r²SCAN predicts that the (110) surface plane of Sr5Ge2N6 (C2/c) has a γ_surf of 0.86 J m-2.

r2SCAN+rVV10 predicts that the (310) surface plane of Cd3ZnS4 (P-43m) (remark: perhaps lowered by a distortion) has a γ_surf of 0.78 J m-2.